| Formula | Space group | Method | Area of the smallest interface cell matching the MgO(001) substrate to within 2% [Å²] | Epitaxial strain on MgO(001) (best simple match) [%] |
|---|---|---|---|---|
| manganese iron boride (Mn2FeB2) | #59 | r2SCAN | 9 | 1.3 |